First-principles data

At the r2SCAN ΔSCF level, a Ta atom (bonded to 5 N at 2.08 to 2.75 Å and 1 Cl at 2.48 Å; bonded to the added Cl; in the electrode's outer plane) at Cl on O's site (2.2 Å into the monoclinic HfO2(001) from the electrode's outer plane) in a stack of monoclinic HfO2(001) between TaN(001) electrodes (remark: atoms' shifts narrowly missed their lab check; one small model of the interface; the stack has a lower, rebuilt form) shows a Ta 4f CLS vs. the same atom with the defect absent of -0.15 eV.

At the r2SCAN ΔSCF level, Ta on Hf's site next to a vacancy of O in HfZrO4 in Pc (polar orthorhombic phase, Hf and Zr in alternate (001) planes, charge -1, on the O site with 2 Hf at 2.12 to 2.24 Å and 2 Zr at 2.15 to 2.26 Å, atom: Ta with 6 O at 1.96 to 2.63 Å, part of the defect) (remark: such values missed their lab check, which had only other elements; the frozen core may make Ta's shifts 10 to 20% too large) shows a Ta 4f BE shift referenced to the tantalum-on-hafnium defect with charge +1 of -2.98 eV, an initial-state term of ΔEB(Ta 4f) (reference: Ta on the Hf site, defect charge +1) of -2.29 eV and a final-state contribution to the Ta 4f core-level shift relative to Ta on the Hf site in charge state +1 of -0.69 eV.